Compound & Symmetry & Case & Functional & Remark & Result \\
\hline
Cu3Ni & Pm-3m & (111) surface, 4.1 Å film & EAM (force field) & - & surface energy 1.55 J/m2 \\
magnesium germanium nitride(11-20) slab & P3m1, No. 156 & t_film = 9.6 Å & PBE+D3(BJ) & - & electron affinity 4.06 eV \\
SnPbSi4C3Ge3 & Cm & - & LDA & doubtful: it includes the strain energy of another functional's geometry & energy of mixing from Sn2Si4C3Ge3 and Pb2Si4C3Ge3 in the Cm structure 41.69 meV/atom \\
monoclinic InSe & C2/m & sheet, 2 layers & r2SCAN+D3(BJ) & - & ionization energy 5.65 eV \\